DFT results

| formula | space group | method | result |
|---|---|---|---|
| RbMg$_{4}$P$_{3}$ | P4/mmm, No. 123 | r2SCAN+rVV10 | r2SCAN phonon thermal conductivity in the a direction at 300 K from Boltzmann transport theory 4.05 W/m-K; κ$_{ph}$(300 K) parallel to b from the Peierls–Boltzmann equation at the r²SCAN level 4.05 W/m-K; lattice thermal conductivity along [001] at 300 K obtained by solving the BTE with r2SCAN force constants 0.92 W/m-K; MFP below which phonons contribute 50% of κ$_{lat}$ at 300 K (r²SCAN, BTE) 8.1 nm; isotropic average of the lattice thermal conductivity tensor at 300 K without isotopic disorder (phonon Boltzmann equation, r2SCAN meta-GGA) 3.08 W/m-K; four-phonon scattering fraction for heat-carrying modes at 300 K from the Boltzmann transport equation with r2SCAN 20.1 % |
| GaAl$_{2}$Te$_{3}$ | C2/m, No. 12 | Boltzmann equation in r2SCAN+D4 | fraction of the phonon thermal conductivity carried by interband tunneling at 300 K (r2SCAN BTE) 1.00 %; r2SCAN BTE lattice thermal conductivity at 300 K, averaged over x, y and z 6.07 W/m-K; mean phonon Γ/ω (r2SCAN+vdW, 300 K) 0.7 %; minimum over directions of the lattice thermal conductivity κ$_{l}$ at 300 K from r2SCAN Boltzmann transport 0.87 W/m-K; r2SCAN+rVV10 anisotropy ratio (max/min) of the lattice thermal conductivity at 300 K 14.6 |
| ScMgZr | I4/mmm | r2SCAN | volumetric mass density 3.53 g/cm^3; energy above the lowest-energy combination of other phases 265 meV per atom; crystal binding energy relative to isolated atoms 3.59 eV/atom; DOS at the Fermi level 0.75 per eV per atom |
| BaIn$_{2}$Ge$_{2}$ | P$\bar{3}$m1, No. 164 | r2SCAN+rVV10 | mean atomic volume 28 Å3/atom |
| NaAu2Ga | Pnma | r2SCAN | volumetric mass density 10.37 g/cm^3; energy above the lowest-energy combination of other phases 13 meV per atom; crystal binding energy relative to isolated atoms 3.04 eV/atom; DOS at the Fermi level 0.30 per eV per atom |
| Cu$_{2}$HgSiSeS$_{3}$ | Cm, No. 8 | HSEsol | E$_{form}$ -0.5 eV/atom |
| K$_{3}$NbO(AsO$_{4}$)$_{2}$ | Pnma, No. 62 | r2SCANh, of the electrons alone, at long wavelengths | birefringence Δn 0.056; refractive index 1.678 |
| Na2Li2B2O5 | Cmcm | r2SCAN | r2SCAN phonon thermal conductivity in the a direction at 300 K from Boltzmann transport theory 3.82 W/m-K; κ$_{ph}$(300 K) parallel to b from the Peierls–Boltzmann equation at the r²SCAN level 2.19 W/m-K; lattice thermal conductivity along [001] at 300 K obtained by solving the BTE with r2SCAN force constants 2.05 W/m-K; MFP below which phonons contribute 50% of κ$_{lat}$ at 300 K (r²SCAN, BTE) 3.0 nm; isotropic average of the lattice thermal conductivity tensor at 300 K without isotopic disorder (phonon Boltzmann equation, r2SCAN meta-GGA) 2.76 W/m-K; four-phonon scattering fraction for heat-carrying modes at 300 K from the Boltzmann transport equation with r2SCAN 29.1 % |